{"compound": "dinickel germanide", "space_group": "P63/mmc, #194", "system": "Cd(Ge), on 1 of 12 sublattice sites", "method": "HSE06", "remark": "doubtful: it includes the strain energy of another functional's geometry", "substitution energy [eV]": 1.50}
{"compound": "Ni2In3", "space_group": "P-3m1", "system": "Ta substituting for Ni, 1 in 12", "method": "r²SCAN+rVV10", "remark": "doubtful", "substitution energy [eV]": 2.32}
{"compound": "TaAs", "space_group": "I41md", "system": "Cu substituting for Ta, 1 in 18", "method": "PBEsol", "substitution energy [eV]": 3.05}
{"compound": "Rb7Au5O2", "space_group": "Immm, #71", "system": "N(O), on 1 of 4 sublattice sites", "method": "LDA", "remark": "doubtful: it includes the strain energy of another functional's geometry", "substitution energy [eV]": 4.40}
{"compound": "LaAu10Ag2", "space_group": "P-1, #2", "system": "Ni(Au) (site 5 of 6), on 1 of 20 sublattice sites", "method": "PBEsol", "substitution energy [eV]": 0.82}
{"compound": "Ag2HgSnSe2Te2", "space_group": "C2, #5", "system": "Au(Ag), on 1 of 8 sublattice sites", "method": "r2SCAN", "substitution energy [eV]": 0.39}
{"compound": "In3B2As4Sb", "space_group": "P1, #1", "system": "Ge(As) (site 2 of 4), on 1 of 16 sublattice sites", "method": "PBEsol", "substitution energy [eV]": 0.83}
{"compound": "Pt2Ag", "space_group": "I4/mmm", "system": "Pd substituting for Pt, 1 in 18", "method": "r²SCAN+SOC", "remark": "doubtful: it includes the strain energy of another functional's geometry", "substitution energy [eV]": -0.13}
{"compound": "Sc3InO", "space_group": "R-3m, #166", "system": "N(O), on 1 of 7 sublattice sites", "method": "PBEsol", "substitution energy [eV]": 1.65}
{"compound": "ScGeO", "space_group": "P4/nmm", "system": "N substituting for O, 1 in 8", "method": "HSE06", "remark": "doubtful", "substitution energy [eV]": 3.81}
{"compound": "IrSn2", "space_group": "Fm-3m, #225", "system": "Ti(Sn), on 1 of 16 sublattice sites", "method": "TPSS", "remark": "doubtful: it includes the strain energy of another functional's geometry", "substitution energy [eV]": -0.96}
{"compound": "Mg6TiO8", "space_group": "Fm-3m, #225", "system": "Ga(Mg), on 1 of 24 sublattice sites", "method": "r2SCAN", "remark": "doubtful", "substitution energy [eV]": 4.01}